Simulation summary

HSEsol predicts that F substituting for N (next to 3 V and 3 Zr) in HfZrVN3 (P3m1) (16.7% F) has a total spin magnetic moment of the cell of 5.782 Bohr magnetons and a maximum local spin moment of 2.020 Bohr magnetons.
r2SCAN meta-GGA gives the (010) surface of Nb2AsP (Imm2) (6.9 Å film) a γ_surf of 2.52 J m-2.
DFT-LDA gives a (010)-oriented surface of ordered GeS0.5Te0.5 (Cm) (thickness t = 6.0 Å) an electron affinity of 4.36 eV.
DFT (PBEsol) predicts that a (100)-oriented surface of BaMgGe (P4/nmm) (thickness t = 11.6 Å) has a theoretical bandgap energy of 0.00 eV.
DFT (PBEsol) predicts that a (110)-oriented surface of chalcopyrite-type ZnSnSb2 (thickness t = 4.4 Å) has a γ_surf of 0.47 J m-2.
rSCAN predicts that a (001)-oriented surface of scheelite-type BaWO4 (thickness t = 6.5 Å) has an electron affinity of 2.30 eV.
DFT (PBEsol) predicts that NaLiBaCa5N2 (Amm2) has an E_f of -0.45 eV atom⁻¹.
Measurements on SiO2 (amorphous) find an ionisation energy of 9.4 eV. DFT (PBEsol) gives a (0001)-oriented surface of low quartz (SiO2) (thickness t = 5.5 Å) an ionisation energy of 8.32 eV.
Experiment gives ZrO2 (tetragonal, P42/nmc) a mean surface energy of 0.9 J/m² (powder, nanostructure, surface enthalpy, nanocrystalline, area from XRD crystallite size, oxide melt solution calorimetry). SevenNet-l3i5 (machine-learned potential) gives the (100) surface of ZrO2 (P42/nmc) (7.2 Å film) a γ_surf of 0.85 J m-2.
PBE+D3(BJ) predicts that a (100)-oriented surface of CaAg (Cmcm) (thickness t = 6.2 Å) has a γ_surf of 0.94 J m-2.
r2SCAN+D3(BJ)-ATM predicts that a Bi-on-S substitution (next to 3 Rh) in a sheet of SbRhS4 (doped with 12.5% bismuth) (remark: doubtful) has a workfunction of 5.46 eV.
PBE+D3(BJ) gives a freestanding sheet of BiSb3Se3Te3 (Pm) (thickness 1 layer) an average nearest-neighbor distance of 2.910 Å, a distance between the outermost atomic planes of 7.193 Å, a cell length a of 4.146 Å and a b of 7.183 Å.
DFT-LDA predicts that Nb2MoReS8 (Pmm2) has a mean atomic volume of 17.3 A^3/atom.
HSE06 hybrid DFT predicts that a Fe-on-Sn substitution (next to 3 S and 3 Se) in a sheet of Sn3S2Se4 (substituted fraction x = 1/9) has a theoretical energy gap between occupied and unoccupied states of 1.399 eV, a total spin magnetic moment of the cell of 2 Bohr magnetons and a maximum local spin moment of 2.638 Bohr magnetons.
Experimentally, the (0001) surface of Ru (P63/mmc) has a work function of 5.52 eV (single crystal, (0001) face, photoemission). DFT (PBE) gives a (0001)-oriented surface of hcp Ru (thickness t = 17.2 Å) a workfunction of 4.98 eV.
PET-MAD-S 1.6 (machine-learned potential) gives Al3Ga3As2P4 (Cm) a Voigt–Reuss–Hill shear modulus of 44.99 GPa, a VRH-averaged elastic modulus E of 112.3 GPa, a highest Gamma-point phonon wavenumber of the calculated cell of 430.8 cm^-1 and an excess enthalpy over a mechanical mixture of Cm AlGaAs2 and Cm AlGaP2 of 3.728 meV atom⁻¹.